RhNi3Pd2 [P4/mmm], on the lattice of RhPt3Pd2; r²SCAN; mean nearest-neighbor separation: 2.727 angstrom; mean Ni-site bond distance (CN = 12): 2.764 angstrom
KSnAs [P63mc], on the lattice of KSnSb; r²SCAN; mean nearest-neighbor separation: 3.038 angstrom; mean As-site bond distance (CN = 3): 2.845 angstrom
TaMnIr6 [P4/mmm], spins up-up-down; PBEsol; mean nearest-neighbor separation: 2.689 angstrom
Ti3Pd13 [P-6m2], on the lattice of Ti3Ni13; PBEsol; mean nearest-neighbor separation: 2.483 angstrom; mean Pd-site bond distance (CN = 12): 2.501 angstrom
Cu4Al [P213], +2% biaxial strain in the (110) plane, other dimensions held; r²SCAN; mean nearest-neighbor separation: 2.476 angstrom; shortest Al–neighbor distance in the first coordination shell: 2.382 angstrom; first-shell Al bond distance (max.): 2.703 angstrom
MnP-type NiSi, +4.5% shear strain between [001] and [010]; r²SCAN; mean nearest-neighbor separation: 2.264 angstrom; shortest Ni–neighbor distance in the first coordination shell: 2.264 angstrom; first-shell Ni bond distance (max.): 2.770 angstrom
CaInBr3 [R3m], on the lattice of CaInCl3; HSE06; mean nearest-neighbor separation: 2.806 angstrom; mean Br-site bond distance (CN = 3): 2.886 angstrom
Cs2AuCuTe2 [C2/m], on the lattice of Rb2AuCuTe2; HSE06; mean nearest-neighbor separation: 2.914 angstrom; mean Cs-site bond distance (CN = 9): 3.830 angstrom
C6H11AuCl2S3 [P212121], +2% uniaxial strain along [001], other dimensions held; HSE06+D3; mean nearest-neighbor separation: 1.336 angstrom; shortest H–neighbor distance in the first coordination shell: 1.089 angstrom; first-shell H bond distance (max.): 1.095 angstrom
C4Br2F6Te [C2/c], on the lattice of C4Cl2F6Te; r2SCAN+D3(BJ); mean nearest-neighbor separation: 1.586 angstrom; average distance from the Br site to the atoms in its nearest-neighbour shell: 2.671 angstrom
Hf4Co2Cu [R-3m], +2.4% uniaxial strain along [0001], other dimensions held; r²SCAN; mean nearest-neighbor separation: 2.673 angstrom; shortest Co–neighbor distance in the first coordination shell: 2.650 angstrom; first-shell Co bond distance (max.): 3.134 angstrom
La3Cu2Sn4 [C2/m], +2% biaxial strain in the (100) plane, other dimensions held; r²SCAN; mean nearest-neighbor separation: 2.816 angstrom; shortest La–neighbor distance in the first coordination shell: 3.270 angstrom; first-shell La bond distance (max.): 3.647 angstrom
TmMg3 [Pm-3m], on the lattice of TmIn3; PBEsol; mean nearest-neighbor separation: 3.221 angstrom; mean Mg-site bond distance (CN = 12): 3.221 angstrom
AgCu3Al6 [P3m1], on the lattice of CoCu3Al6; r²SCAN; mean nearest-neighbor separation: 2.396 angstrom; mean Ag-site bond distance (CN = 11): 2.642 angstrom
Nb2VNi [Ama2], +1.6% uniaxial strain along [010], other dimensions held; r²SCAN; mean nearest-neighbor separation: 2.531 angstrom; shortest V–neighbor distance in the first coordination shell: 2.459 angstrom; first-shell V bond distance (max.): 3.081 angstrom
BiSb5Te9 [P3m1], on the lattice of InSb5Te9; r2SCAN+D3(BJ); mean nearest-neighbor separation: 3.031 angstrom; mean Bi-site bond distance (CN = 6): 3.134 angstrom